Simulation summary

[MEAM (force field)] Pt₂Al₃ (P-3m1), +3% biaxial (0001) strain at constant perpendicular cell length: strain energy per atom = 32.73 meV atom⁻¹, average in-plane normal stress (+ tensile, − compressive) = 9.913 GPa
[DFT-PBEsol] wurtzite ZnTe, biaxially strained by -3.6% in the (0001) plane: strain energy per atom = 26.33 meV atom⁻¹, average in-plane normal stress (+ tensile, − compressive) = -4.286 GPa
[PET-OMat-S (machine-learned potential)] KZnAs (P6₃/mmc), +1% uniaxial strain parallel to [0001]: strain energy per atom = 0.330 meV atom⁻¹, σ (uniaxial, tension positive) = 0.366 GPa
[revPBE+D3(BJ)] rocksalt MgS, +1% uniaxial strain parallel to [001]: strain energy per atom = 0.801 meV atom⁻¹, σ (uniaxial, tension positive) = 1.596 GPa
[DFT-r2SCAN] alpha-Mg₃Sb₂, -1.5% [11-20] uniaxial strain, lateral dimensions fixed: strain energy per atom = 1.584 meV atom⁻¹, σ (uniaxial, tension positive) = -1.298 GPa
[PET-MAD-S 1.6 (machine-learned potential)] rocksalt BaSe, +1% biaxial (001) strain at constant perpendicular cell length: strain energy per atom = 2.348 meV atom⁻¹, average in-plane normal stress (+ tensile, − compressive) = 0.983 GPa
[PET-MAD-S 1.6 (machine-learned potential)] GaBAs₂ (P-4m2), -2.4% uniaxial strain parallel to [110]: strain energy per atom = 4.200 meV atom⁻¹, σ (uniaxial, tension positive) = -2.993 GPa
[MACE-MPA-0 (machine-learned potential)] rhombohedral GeTe, biaxially strained by +2% in the (0001) plane: strain energy per atom = 4.850 meV atom⁻¹, average in-plane normal stress (+ tensile, − compressive) = 1.361 GPa
[PBE+D3(BJ)] MgZnO₂ (P4/mmm), +4.5% shear deformation between [001] and [100]: strain energy per atom = 6.849 meV atom⁻¹, τ_shear = 5.275 GPa
[SevenNet-0 (machine-learned potential)] NiSi₃P₄ (I-42m), +2% biaxial (001) strain at constant perpendicular cell length: strain energy per atom = 7.440 meV atom⁻¹, average in-plane normal stress (+ tensile, − compressive) = 3.248 GPa
[optB88-vdW] graphite (C) (P63/mmc), -1.2% biaxial strain in the (0001) plane: strain energy per atom = 10.20 meV atom⁻¹, average in-plane normal stress (+ tensile, − compressive) = -15.70 GPa
[Vashishta (force field)] beta-cristobalite SiO₂ (I-42d), biaxially strained by +1% in the (001) plane: strain energy per atom = 0.361 meV atom⁻¹, average in-plane normal stress (+ tensile, − compressive) = 0.396 GPa
[DFT-PBEsol] normal spinel MgAl₂O₄, -4.5% biaxial (001) strain at constant perpendicular cell length: strain energy per atom = 57.13 meV atom⁻¹, average in-plane normal stress (+ tensile, − compressive) = -22.91 GPa
[LAK] SiGe (Pmma), biaxially strained by -1% in the (001) plane: strain energy per atom = 2.348 meV atom⁻¹, average in-plane normal stress (+ tensile, − compressive) = -1.715 GPa
[MEAM (force field)] cubic NbC, +2.4% [110] uniaxial strain, lateral dimensions fixed: strain energy per atom = 11.53 meV atom⁻¹, σ (uniaxial, tension positive) = 12.69 GPa
[PET-OMAD-S (machine-learned potential)] delafossite CuAlO₂ (R-3m), biaxially strained by +1% in the (0001) plane: strain energy per atom = 2.043 meV atom⁻¹, average in-plane normal stress (+ tensile, − compressive) = 3.253 GPa
[DFT-PBE] InGaN2 (P-4m2), +2% biaxial strain in the (110) plane, other dimensions held: strain energy per atom = 9.758 meV atom⁻¹, average in-plane normal stress (+ tensile, − compressive) = 5.696 GPa
[SevenNet-l3i5 (machine-learned potential)] hcp Mg, biaxially strained by +1.5% in the (0001) plane: strain energy per atom = 1.486 meV atom⁻¹, average in-plane normal stress (+ tensile, − compressive) = 0.694 GPa
[vdW-DF-cx] wurtzite ZnO, +2.25% uniaxial strain parallel to [0001]: strain energy per atom = 2.558 meV atom⁻¹, σ (uniaxial, tension positive) = 3.380 GPa
[PW91] Au₂S (Pn-3m), biaxially strained by +2% in the (001) plane: strain energy per atom = 1.451 meV atom⁻¹, average in-plane normal stress (+ tensile, − compressive) = 0.503 GPa
[DFT (LDA)] cubic BAs (F-43m), biaxially strained by +2.4% in the (110) plane: strain energy per atom = 16.83 meV atom⁻¹, average in-plane normal stress (+ tensile, − compressive) = 8.143 GPa
[PET-OMat-S (machine-learned potential)] Na₂Te (Fm-3m), -2% uniaxial strain parallel to [001]: strain energy per atom = 0.934 meV atom⁻¹, σ (uniaxial, tension positive) = -0.479 GPa
[MEAM (force field)] alpha-Ti (P6₃/mmc), +1.6% biaxial (0001) strain at constant perpendicular cell length: strain energy per atom = 6.726 meV atom⁻¹, average in-plane normal stress (+ tensile, − compressive) = 3.679 GPa
[r2SCAN+D3(BJ)] tetragonal rutile SnO₂, biaxially strained by -3% in the (001) plane: strain energy per atom = 24.79 meV atom⁻¹, average in-plane normal stress (+ tensile, − compressive) = -10.89 GPa
[PET-OMat-S (machine-learned potential)] HfSiC₂ (P3m1), +1% uniaxial strain parallel to [1-100]: strain energy per atom = 0.669 meV atom⁻¹, σ (uniaxial, tension positive) = 1.731 GPa
[PET-OMAD-S (machine-learned potential)] hexagonal ZnS, biaxially strained by -0.75% in the (0001) plane: strain energy per atom = 1.096 meV atom⁻¹, average in-plane normal stress (+ tensile, − compressive) = -1.232 GPa
[WC] K₂Te (Fm-3m), -1% uniaxial strain parallel to [001]: strain energy per atom = 0.271 meV atom⁻¹, σ (uniaxial, tension positive) = -0.195 GPa
[PBE+D3(BJ)] CuAu-ordered GaAlAs2 (P-4m2), -3.6% uniaxial strain along [001]: strain energy per atom = 6.701 meV atom⁻¹, σ (uniaxial, tension positive) = -2.479 GPa
[DFT-r2SCAN] PtCoO₂ delafossite, biaxially strained by +4.5% in the (0001) plane: strain energy per atom = 55.77 meV atom⁻¹, average in-plane normal stress (+ tensile, − compressive) = 17.64 GPa
[DFT-r2SCAN] beta-La, +2% biaxial (001) strain at constant perpendicular cell length (remark: doubtful): strain energy per atom = 4.158 meV atom⁻¹
[DFT-PBEsol] InAlN₂ (R3m), +1% biaxial (0001) strain at constant perpendicular cell length: strain energy per atom = 2.707 meV atom⁻¹, average in-plane normal stress (+ tensile, − compressive) = 3.655 GPa
[BLYP] Hf₂Ge (I4/mcm), biaxially strained by +2.4% in the (001) plane: strain energy per atom = 17.90 meV atom⁻¹, average in-plane normal stress (+ tensile, − compressive) = 5.660 GPa